We ran DLPNO-CCSD(T)/CBS//B3LYP-D4 plus ωB97M-V/SMD solvation on Si–Si oxidation by HO₂⁻(aq) in silicon modeled as the Si(SiH₃)(OH)F-SiH₃ cluster (extra explicit H2O: 3, etchant: 1 mol/L, reaction type: multistep oxidation) (remark: this method missed its lab check) and found that its overall free-energy barrier ΔG‡ (25 °C, largest climb from the reactants or any earlier minimum) is 51.2 kJ mol⁻¹ and its log₁₀(k_TST/s⁻¹) per bond (25 °C, [etchant] = 1 M) is 3.8.